{"formula": "Mn₂P₂As₃BrCl₂", "sg": "Cm", "xc": "rev-vdW-DF2", "average distance d_avg from Cl to the 2 nearest atoms [Å]": 2.444, "average distance d_avg from Br to the 2 nearest atoms [Å]": 2.593}
{"formula": "Cd2Hg2Zn4P4BrCl3", "sg": "Fmm2", "xc": "GGA-PBEsol", "average distance d_avg from Cl to the 2 nearest atoms [Å]": 2.579}
{"formula": "Cd₂Hg₂Zn₄P₄Br₃Cl", "sg": "Fmm2", "xc": "GGA-PBEsol", "average distance d_avg from Cl to the 2 nearest atoms [Å]": 2.665}
{"formula": "Cs₂Mg₂Cl₃I₃", "sg": "Pm", "xc": "GGA-PBEsol", "average distance d_avg from Cl to the 2 nearest atoms [Å]": 2.464}